First-principles data

Task: estimate the r2SCAN+rVV10 on rev-vdW-DF2 geometries result for an ordered monolayer of the carboxylic acid C13H10O2 (R-COOH → RCOO* + ½ H2, R = biphenyl-4-yl) on unmodified iridium (111) (packing density 3.93 molecules/nm², 2 per supercell) (remark: not checked against measurements; a thicker slab probably binds a little more strongly).
Answer: average reaction energy per adsorbate (uncoated surface and gas as reference, negative = favourable) -1.59 eV

Q: What does BEEF-vdW on rev-vdW-DF2 geometries give for an ordered monolayer of the thiol C12H26S (R-SH → RS* + H*, R = dodecyl, H* on a surface anion) on bare tetragonal SrTiO3(001), SrO-ended (4.95 molecules per nm², 3 per cell) (remark: not checked against measurements; protons moved, so the layer isn't quite the equation's product)?
A: The average reaction energy per adsorbate (uncoated surface and gas as reference, negative = favourable) is -1.70 eV.